{"formula": "GdBiO3", "sg": "#148", "xc": "DFT (r2SCAN)", "density [g/cm³]": 8.66, "energy above competing phases [meV/atom]": 81, "cohesive energy [eV/atom]": 5.42}
{"formula": "ScRe3Al6B2", "sg": "#191", "xc": "DFT (r2SCAN)", "density [g/cm³]": 7.80, "cohesive energy [eV/atom]": 5.24, "states at Fermi level [per eV per atom]": 0.387}
{"formula": "Ti5N6", "sg": "#12", "xc": "DFT (r2SCAN)", "density [g/cm³]": 4.83, "energy above competing phases [meV/atom]": 47, "cohesive energy [eV/atom]": 6.50, "states at Fermi level [per eV per atom]": 0.23}
{"formula": "MnMoO4", "sg": "#148", "xc": "r2SCAN+U+rVV10", "density [g/cm³]": 4.18, "energy above competing phases [meV/atom]": 116, "lab value": "MnMoO4 (monoclinic, C2/m): density 4.05 g/cm³ (298 K)"}
{"formula": "NiGa2Se4", "sg": "P-3m1", "xc": "DFT (r2SCAN)", "density [g/cm³]": 5.24, "energy above competing phases [meV/atom]": -17, "cohesive energy [eV/atom]": 3.54}
{"formula": "Ti3VO6", "sg": "R3", "xc": "DFT (r2SCAN)", "density [g/cm³]": 4.68, "cohesive energy [eV/atom]": 6.65, "states at Fermi level [per eV per atom]": 0.186}
{"formula": "Rb3Ca2SbO6", "sg": "#12", "xc": "DFT (r2SCAN)", "density [g/cm³]": 4.73, "energy above competing phases [meV/atom]": 7, "cohesive energy [eV/atom]": 4.35}
{"formula": "Sr(IO3)2", "sg": "#205", "xc": "DFT (r2SCAN)", "density [g/cm³]": 3.73, "energy above competing phases [meV/atom]": 67, "cohesive energy [eV/atom]": 3.44, "lab value": "Sr(IO3)2 (P-1): density 5.045 g/cm³ (288 K)"}